Computed values

With LDA, we obtain for Zn2NCl (P3m1) (+3% biaxial strain in the (0001) plane) a volume of 16.3 Å³ per atom.

With LDA, we obtain for BePbAs$_{2}$ (R3m) a volume of 22.8 Å³ per atom.

With PBE, we obtain for Cs2KGaF6 (Fm-3m) a volume of 19.3 Å³ per atom.

Calculations on Sn$_{2}$Si (Imma) with vdW-DF yield a volume of 32.6 Å³ per atom.

With PBEsol, we obtain for BGaAlP3 (Imm2) a mean electron mass of 0.34 electron masses.

With LDA, we obtain for Rh (Fm$\bar{3}$m) a density of states within about 0.2 eV of the Fermi level of 1.327 states/eV per atom and a mean Fermi velocity of 6.058 10⁵ m/s.

Calculations on RbBr (Pm-3m) (on the lattice of CsBr) with HSE06@PBE yield a calculated band gap of 4.73 eV. As measured, unstrained RbBr (rocksalt, Fm-3m) has a band gap of 7.4 eV.

With PBE, we obtain for InAl3P2As2 (Pm) (+0.8% biaxial strain in the (001) plane) a lattice constant a of 7.059 Å, a lattice constant b of 4.078 Å, a lattice constant c of 7.004 Å, a density of 3.562 g/cm³, a mean distance to the nearest neighbour of 2.455 Å and a shortest distance from Al to its first shell of neighbours of 2.426 Å.